## GeSe2 with an amorphous structure, one CO molecule
transition-state theory on r2SCAN on r2SCAN+rVV10 geometries results
remark: not checked against measurements; a learned potential made the glass; uncertain by an order of magnitude or more; a real film may be far more permeable; in some cells a lower path may be missing, or one of the path's saddles is unconfirmed, so the barrier may be too low, or what the saddle joins is unconfirmed, or the top is approximate, as no saddle converged
base-10 logarithm of the dilute-gas permeability P in mol/(m s Pa) at 25 °C, median across 5 cells: -28.1
base-10 logarithm of the dilute-gas permeability P in mol/(m s Pa) at 200 °C, median across 5 cells: -23.2
base-10 logarithm of the dilute-gas permeability P in mol/(m s Pa) at 400 °C, median across 5 cells: -20.7

## Y2Si2O7 with an amorphous structure, one H2 molecule, at one cell's bottleneck, in a ring of 3 Y, 1 Si and 4 O atoms, centred 1.6 Å from the nearest atom of the undisturbed glass, closest contact H to O 1.75 Å
transition-state theory on r2SCAN+rVV10 results
remark: not checked against measurements; a learned potential made the glass; a lower path may be missing; uncertain by an order of magnitude or more; a real film may be far more permeable
log₁₀ gas permeability in mol·m/(m²·s·Pa), that cell, dilute limit, 25 °C: -39.5
log₁₀ gas permeability in mol·m/(m²·s·Pa), that cell, dilute limit, 200 °C: -29.9
log₁₀ gas permeability in mol·m/(m²·s·Pa), that cell, dilute limit, 400 °C: -25.0
log₁₀ gas permeability in mol·m/(m²·s·Pa), that cell, dilute limit, 900 °C: -20.1